1. Ba7Ca2Mn5O20 (space group Amm2): r2SCAN+U formation energy per atom -2.6 eV per atom
2. Li5Ag4Sb3 (space group P31m): r²SCAN formation energy per atom -0.4 eV per atom